Within r2SCAN+rVV10, a Si dangling bond back-bonded to three O atoms near the interface of SiO2 on Si0.75Ge0.25(110) strained to Si (4.3 Å into the amorphous SiO2 from interface 2, total charge 0, reaction: Si-H + H2O → Si-OH + H2) (remark: one path at one site in one model; may include a change elsewhere in the stack; not checked against measurements) is found to have an energy of the reaction's starting structure, taking the isolated uncharged passivated site plus H2O in vacuum as zero of 0.12 eV, a relative energy of the transition structure (zero: neutral passivated defect alone + gaseous H2O) of 0.99 eV and a relative energy of the final state (zero = neutral passivated site alone + H2O gas) of -1.11 eV.